Simulation summary

aqueous oxidation of the Si-Sb bond of SiH2(OH)-SbH2 (a cluster model of antimony-doped silicon) by H2O2 with F⁻, +3 explicit H2O, [preassociated etchant] = 1 M, stepwise oxidation
functional: LC-ωPBE-D3(BJ)/SMD//B3LYP-D4
remark: this method missed its lab check
Gibbs energy barrier at 25 °C (largest rise from the reactants or any minimum reached first): 93.3 kJ/mol
log10 of the Eyring rate per bond in s⁻¹ (25 °C, 1 mol/L of preassociated etchant): -3.6